Calculated properties

We ran PET-MAD-S 1.6 (machine-learned potential) on Al substituting for Pb in La3PbC [R-3m] (1 in 7) and found that its energy of substitution is 1.19 eV.

We ran HISS on Li$_{Ir}$ in A15 Nb$_3$Ir (1 in 8) and found that its density of states within about 0.4 eV of the Fermi energy is 0.490 states/eV per atom.

When ordered Cs$_{0.5}$K$_{0.5}$OsF$_6$ [#166] is calculated with r2SCAN (remark: doubtful: two programs disagree under PBEsol), the index of refraction n for 193 nm light is 1.398.

When MgTa$_2$Se$_2$S$_2$ [#58] is calculated with PBEsol, the isotropic shear modulus μ (Hill approximation) is 53.27 GPa, the polycrystalline Young's modulus (Hill) is 132.3 GPa, the max. Γ phonon freq. (computed cell) is 422.3 cm-1, the mixing energy relative to MgTa$_2$S$_4$ and MgTa$_2$Se$_4$ in the Pnnm structure is 7.105 meV atom⁻¹, the ν$_{VRH}$ is 0.242 and the longitudinal wave speed c$_L$ in a polycrystal is 4.530 km/s.